## reaction Si2H6* → 2 SiH3* on Ni/Si-terminated NiSi(111) precovered with 1.9 Me-amd per nm², 1.54 nm² cell, Me-amd: N,N'-dimethylacetamidinate
optB88-vdW//rev-vdW-DF2 results
remark: the same calculation in rev-vdW-DF2 missed its lab check on clean surfaces' barriers; the layer rearranges into a higher form than its reference, and a lower one may exist; the search may have missed a lower arrangement of the layer; the barrier may be far too high, as the top wasn't joined to the reactant; getting through the layer probably has a higher barrier; no saddle, as the path falls straight to the products
highest energy on the proposed pathway, referenced to products adsorbed on separate slabs: 1.67 eV

## SiH2Cl2* → SiHCl2* + H* on I-precovered, Si-terminated NbSi2(10-12) (5.2 I/nm²), cell cross-section 1.53 nm^2
r2SCAN+rVV10//rev-vdW-DF2 results
remark: the same calculation in rev-vdW-DF2 missed its lab check on clean surfaces' barriers; the layer rearranges into a higher form than its reference, and a lower one may exist; the barrier may be far too high, as the top wasn't joined to the reactant; no saddle, as the path falls straight to the products
highest energy on the proposed pathway, referenced to products adsorbed on separate slabs: 0.74 eV